{"compound": "WC", "space_group": "P-6m2", "system": "interstitial Br, most stable site, Br takes a site of C and pushes that atom out, Br next to 6 W and 9 C, host C displaced off the lattice sites", "method": "r2SCAN", "q_Bader(Br) [e]": -0.64, "Br Bader volume [Å³]": 13.9}